Computed values

## tetragonal TiCu₂Rb₂S₄ (space group P4₂/mcm), V_S defect, in the growth limit that most favours this defect
r2SCAN with HSE06 band edges results
remark: further charges may be stable
formation energy E_f of the defect with charge +2 for a Fermi level at the top of the valence band: 1.18 eV
formation energy E_f of the defect with charge +1 for a Fermi level at the top of the valence band: 1.13 eV
formation energy E_f of the defect with charge 0 for a Fermi level at the top of the valence band: 2.77 eV

## monoclinic Sn₃GeSe₄ (space group Pm), F_Se defect, Wyck. 1a, frac. coords. 0.9 0 0.76
HSE06 results
trap level E_t − E_v (+/0): 0.95 eV
trap depth E_c − E_t (+/0): 0.00 eV

## chalcopyrite copper gallium telluride (space group I4̄2d), (110) slab, top layer CuGaTe₂, then CuGaTe₂, from the bulk band edges
r2SCAN+rVV10 results
ionization potential: 4.76 eV

## orthorhombic CdTlBr₃ (space group Pnma), (102) slab, top layer Tl, then Br, from the bulk band edges
HSE06 results
electron affinity χ: 2.90 eV

## monoclinic In₂ZnAg₂S₅ (space group Cm), V_Zn defect
HSE06 results
remark: further charges may be stable
trap level E_t − E_v (-/2-): 0.76 eV
trap depth E_c − E_t (-/2-): 0.49 eV

## sapphire (aluminum oxide), (N_O + V_Al) complex
HSE06 results
remark: N_O–v_Al can rearrange into a lower defect; N_O(+4) may not be converged; v_Al(+3) can rearrange into a lower defect; the host may rearrange around v_Al(+3); v_Al can rearrange into a lower defect
E_b for E_F at the VBM (energy cost of separating the pair): 4.93 eV

## Cu3Au-type Ir₃Zr, (111) slab, top layer Ir3Zr, then Ir3Zr
r2SCAN results
isotropic part of the surface stress tensor (positive for tension): 2.5 N/m

## CuMg2InSe4 (space group Cm), (110) surface, ending in Se over Mg, Se and In, from the bulk band edges
r2SCAN+rVV10 results
electron affinity χ: 4.24 eV

## tetragonal BeSiP₂ (space group I4̄2d), Li_Be defect, in the growth limit that most favours this defect
r2SCAN with HSE06 band edges results
formation energy E_f of the defect with charge 0 for a Fermi level at the top of the valence band: 1.84 eV
formation energy E_f of the defect with charge -1 for a Fermi level at the top of the valence band: 1.94 eV

## monoclinic Al₂Sr₃As₄ (space group C2/c), (101) slab, top layer Al, then As, from the bulk band edges
HSE06 results
ionization potential: 3.95 eV

## Ge₀.₅Sn₀.₅O₂ (space group P4₂/mnm), chemically disordered alloy
HSE06 results
calculated band gap E_g: 3.02 eV

## monoclinic FeBi₃O₇ (space group P2₁), (100) slab, top layer 2 Bi, then O
r2SCAN+U results
surface relaxation Δz of the outer Bi atoms (relative to the slab center, outward positive): -0.16 angstrom

## tetragonal Ca₂Sr₂As₂O (space group I4/mmm), (116) slab, top layer half a layer of Sr₂O, then As, from the bulk band edges
HSE06 results
electron affinity χ: 2.07 eV

## monoclinic tin(II) monofluorophosphate (space group P2₁/c), In_Sn defect
r2SCAN+rVV10 with HSE06 band edges results
ZPL (e⁻ capture at q = 0): 2.55 eV
Franck–Condon shift for electron capture at charge 0: 1.44 eV
average phonon energy ⟨ħω⟩ for electron trapping at a defect of charge 0: 56 meV
configuration-coordinate crossing-point barrier for electron capture by the 0 charge state: 0.22 eV
peak emission energy E_em for electron capture at charge 0 (if radiative): 1.11 eV
PL band width W(300 K) for electron capture by the 0 state: 0.75 eV

## triclinic Pb₂HF₁₀P (space group P1̄), (101) slab, top layer Pb, then F, from the bulk band edges
HSE06 results
electron affinity χ: 1.13 eV

## monoclinic GaCsSe₃ (space group P2₁/c), Hᵢ defect, in the growth limit that most favours this defect
r2SCAN+rVV10 with HSE06 band edges results
formation energy E_f of the defect with charge +1 for a Fermi level at the top of the valence band: 0.69 eV
formation energy E_f of the defect with charge 0 for a Fermi level at the top of the valence band: 1.36 eV
formation energy E_f of the defect with charge -1 for a Fermi level at the top of the valence band: 2.47 eV

## orthorhombic SnSr₂S₄ (space group Ama2), V_Sr⁰ defect, 4b site (0.25, 0.19, 0.46), under Sr-rich conditions
r2SCAN+rVV10 results
ΔM_net: 0.0 μB

## C (space group Fd-3m), P on C's site next to interstitial H
HSE06 results
remark: P_C–H_i(+2) is lower with its parts further apart
total magnetic moment in charge state +2: 0 μB

## β-boron trioxide, Be_B defect
r2SCAN with HSE06 band edges results
PL band width W(300 K) for electron capture by the 0 state: 0.95 eV

## rhombohedral Cd₄MgS₅ (space group R3m), Li_Mg defect
r2SCAN+rVV10 with HSE06 band edges results
number of unpaired electrons per defect of charge +1: 0.00
number of unpaired electrons per defect of charge 0: 1
number of unpaired electrons per defect of charge -1: 0.00

## orthorhombic Al₃RhYLa₂Si₂ (space group Amm2), (010) slab, top layer La, then Si
r2SCAN results
E_surf: 1.03 J m⁻²

## MgHgSe2 (space group P3m1)
r2SCAN+rVV10 with HSE06 band edges results
Fermi-level limit for hole doping measured upward from the top of the valence band: -0.10 eV
n-type Fermi-level limit below the conduction band edge: -0.50 eV

## Fe3Ir (space group P4/mmm), (110) surface, ending in half a plane of Fe over FeIr
r2SCAN results
γ_avg: 2.84 J m⁻²
azimuthally averaged mean surface stress (tensile > 0): 2.5 N/m

## GaAl3As4 (space group P-43m), O on As's site
r2SCAN with HSE06 band edges results
photoluminescence linewidth at room temperature for recombination of a valence-band hole with the defect in charge state 0: 0.40 eV